Simulation summary

Within PET-MAD-S 1.6 (machine-learned potential), the (1 1 1) surface of Sc6Si2C [Fm-3m] (thickness t = 15.0 Å) is found to have a surface energy of 1.32 J m-2. The (1 0 0) surface of HfV2P (hafnium vanadium phosphide) [Cmcm] (thickness t = 8.3 Å) was studied in PET-OMat-S (machine-learned potential), where its surface energy equals 2.49 J m-2.